Simulation summary

- ordered Cd0.25Zn0.75O (P3m1), neutral cadmium vacancy (V_Cd) (site 2 of 2), 48-site supercell: r2SCAN+D3(BJ) (remark: doubtful: the moment doesn't fit the electron count, so bands are partly filled on this k-mesh) total spin magnetic moment of the cell 1.726 μ_B, max. atomic spin moment m_s 0.417 μ_B
- Na2LiN3O6 (Cm), neutral sodium vacancy (V_Na), 24-site supercell: LDA total spin magnetic moment of the cell 1 μ_B, max. atomic spin moment m_s 0.137 μ_B
- ordered In0.5Al1.5O3 (R3), nitrogen atom occupying an oxygen lattice site (N_O) (3-fold site), doped with 4.17% nitrogen: PBE total spin magnetic moment of the cell 1 μ_B, max. atomic spin moment m_s 0.560 μ_B
- CaLaAlO4 (I4mm), Ge substituting for Al, 1 in 5: LDA (remark: doubtful) total spin magnetic moment of the cell 0.000 μ_B, max. atomic spin moment m_s 0.000 μ_B
- Al2PAs (R3m), neutral As vacancy, under +1.2% of biaxial strain in the (0001) plane ({111} on the underlying cubic axes), 52-atom cell: PBE total spin magnetic moment of the cell 0.996 μ_B, max. atomic spin moment m_s 0.099 μ_B
- In3GaSe3S (P3m1), Zn substituting for Ga, 1 in 4: LDA (remark: doubtful: the moment doesn't fit the electron count, so bands are partly filled on this k-mesh) total spin magnetic moment of the cell 0.549 μ_B, max. atomic spin moment m_s 0.050 μ_B
- ordered Ge0.25Si0.75 (R3), neutral silicon vacancy (V_Si) (site 3 of 5), 24-site supercell: r2SCAN (remark: doubtful: the moment doesn't fit the electron count, so bands are partly filled on this k-mesh) total spin magnetic moment of the cell 0.771 μ_B, max. atomic spin moment m_s 0.172 μ_B
- ordered Mg0.5Zn0.5O (R-3m), neutral magnesium vacancy (V_Mg), +2.4% biaxial strain in the (0001) plane (cubic {111}), 28-atom supercell: PBE+D3(BJ) total spin magnetic moment of the cell 2 μ_B, max. atomic spin moment m_s 0.202 μ_B
- Li5NCl2 (R-3m), Si substituting for N, 1 in 4: SCAN (remark: doubtful: the moment doesn't fit the electron count, so bands are partly filled on this k-mesh) total spin magnetic moment of the cell 0.778 μ_B, max. atomic spin moment m_s 0.166 μ_B
- Cu2WP2Cl2, neutral phosphorus vacancy (V_P) in a sheet, 28-site supercell: r2SCAN total spin magnetic moment of the cell 1 μ_B, max. atomic spin moment m_s 0.307 μ_B
- NaSi2N3 (Cm), neutral sodium vacancy (V_Na), 36-site supercell: LDA (remark: doubtful) total spin magnetic moment of the cell 0.149 μ_B, max. atomic spin moment m_s 0.032 μ_B
- WSSe, Bi substituting for Se in a sheet, 25% Bi: PBE (remark: doubtful: the moment doesn't fit the electron count, so bands are partly filled on this k-mesh) total spin magnetic moment of the cell 0.750 μ_B, max. atomic spin moment m_s 0.084 μ_B
- In2Ga4P3As3 (P3m1), Mg substituting for In (next to 4 As), 1 in 6: PBE (remark: doubtful) total spin magnetic moment of the cell 0.224 μ_B, max. atomic spin moment m_s 0.020 μ_B
- lanthanum dititanate (La2Ti2O7) (Cmc21), niobium atom occupying a titanium lattice site (Nb_Ti) (site 2 of 2), on 1 of 8 sublattice sites: r2SCAN total spin magnetic moment of the cell 0.998 μ_B, max. atomic spin moment m_s 0.176 μ_B
- antiperovskite Sr3PbO (Pm-3m), neutral Pb vacancy, 40-atom cell: PBE0 total spin magnetic moment of the cell 2 μ_B, max. atomic spin moment m_s 0.024 μ_B
- ordered Ga0.625Al0.375Se (P3m1), cadmium atom occupying an aluminum lattice site (Cd_Al) (site 2 of 3), doped with 16.7% cadmium: optB86b-vdW (remark: doubtful) total spin magnetic moment of the cell 0.164 μ_B, max. atomic spin moment m_s 0.034 μ_B